Simulation summary

LAK on r²SCAN geometries gives an In atom (bonded to 6 O; 2.74 Å from the defect) at interstitial H (charge +1; as a hydroxyl; nearest metals Ga at 2.4 Å, Ga at 2.5 Å, In at 2.6 Å, In at 2.6 Å and In at 2.7 Å) in a-In-Ga-O (cation ratio In:Ga = 1:1) (remark: such values missed their lab check, which had only other elements; a learned potential made the glass) a ¹¹⁵In nuclear quadrupole coupling constant (C_Q) of -267 MHz.